Simulation summary

amorphous phase of In-Ga-Zn-O with 1:3:6 cation stoichiometry, In atom (neighbours O at 2.05, 2.05, 2.10 and 2.17 Å; nearest metal Ga at 3.22 Å; 2.55 Å from the defect) at an O vacancy (charge +2; the missing O was bonded to 3 In and 1 Zn; nearest metals Zn at 2.4 Å, In at 2.4 Å, In at 2.5 Å, In at 2.7 Å and In at 2.9 Å) by HSE06 ΔSCF on r²SCAN geometries (remark: not checked against measurements; a learned potential made the glass; includes a lasting rearrangement of the glass; without the cell's charged background, about 0.2 eV higher per unit of positive charge) → indium 3d core-level binding energy minus its mean value in the film without defects 0.77 eV
slab model of the orthorhombic Pca21 ZrO2 (111) surface (free-standing, 2 cation layers), c as polar axis, both surfaces F-substituted, each with 4 × (2 F for one O) per 46 Å², P+ and P− faces as cut by r²SCAN+rVV10 (remark: not checked against measurements; the film left that phase as it relaxed, and what it became depends on the search; the phase may yet survive in DFT) → cation layer 1–2 spacing (numbering from the +P face) 3.291 Å